Computed values

CdIn2Te4 in I4/m; PET-OMAD-S (machine-learned potential); frequency of the lowest Γ-point optical mode (negative values denote imaginary frequencies): 30.29 cm⁻¹
LaHS₂ in P2₁/m; PBEsol+D3; volume: 21.0 Å^3/atom
Li₁₂Bi₃Sb in Pm3̄m; TASK; directional harmonic mean hole mass ⟨1/mh*⟩⁻¹: 0.292 mₑ
Ca₃SrNb₂O₉ in P3̄m1; HSE; E_form: -2.87 eV atom⁻¹
CuSnF₆ in P1̄; HSE; theoretical bandgap: 4.30 eV
HfZn₂Sb in I4̄m2; DFT-LDA; near-Fermi-level density of states (DOS, window half-width ≈ 0.2 eV): 0.354 states/eV per atom; average Fermi velocity: 5.621 10⁵ m/s
HfZrTa2Si2 in Fmm2; PET-MAD-S 1.6 (machine-learned potential); volume: 17.3 Å^3/atom
AlBAs₂ in R3m, at 15 GPa; PBE0; theoretical bandgap: 1.40 eV
W₂SnP in P4mm; HSE (remark: without LO-TO splitting); highest optical phonon frequency at Γ: 350 cm⁻¹
Cs3AgTe in P63/m, -1% uniaxial strain along [0001]; SevenNet-0 (machine-learned potential); volume: 50.2 Å^3/atom
stannite-type Ag₂ZnGeS₄; HSE12s; volume: 21.8 Å^3/atom
RuAlO4 in P21/c; GGA-PBEsol; bulk modulus B0: 239 GPa